Task: estimate the rev-vdW-DF2 result for atomic P on the ferromagnetic Ni(111) surface (lowest-energy site at a coverage of 2.1 P/nm²).
Answer: vibrational frequency of P in the fixed host (lowest of three modes) 211 cm⁻¹, vibrational frequency of P in the fixed host (middle of three modes) 213 cm⁻¹ and vibrational frequency of P in the fixed host (highest of three modes) 370 cm⁻¹

Q: What does rev-vdW-DF2 give for the transition state for diffusion of P into the Si-terminated C54-TiSi2(111) surface (axes a < b < c, 1.5 P atoms/nm², between its most stable site up to 2.15 Å deep and that 2.15 to 4.3 Å deep) (remark: the clean surface is partly reconstructed; rough, as the saddle is mainly a motion of other atoms; the saddle leads to a state with a displaced host atom)?
A: The vibrational frequency of P in the fixed host (lower of two modes across the path) is 331 cm⁻¹ and the vibrational frequency of P in the fixed host (higher of two modes across the path) is 341 cm⁻¹.

Task: estimate the rev-vdW-DF2 result for interstitial P in the subsurface of Si/Ti-terminated Ti5Si3(0001) (2.1 × 10¹⁴ P atoms/cm², most stable position in the 2.15–4.3 Å depth range).
Answer: vibrational frequency of P in the fixed host (lowest of three modes) 378 cm⁻¹, vibrational frequency of P in the fixed host (middle of three modes) 385 cm⁻¹ and vibrational frequency of P in the fixed host (highest of three modes) 397 cm⁻¹

Task: estimate the rev-vdW-DF2 result for the saddle-point configuration for an inward P hop at the Si-terminated IrSi(011) surface (b < a < c, P coverage 1.3 nm⁻², between the lowest-energy site at depth ≤ 2.15 Å and that at 2.15–4.3 Å) (remark: a whole plane shifted sideways, so it may depend on the slab's size; the saddle leads to a state with a displaced host atom).
Answer: vibrational frequency of P in the fixed host (lower of two modes across the path) 294 cm⁻¹ and vibrational frequency of P in the fixed host (higher of two modes across the path) 486 cm⁻¹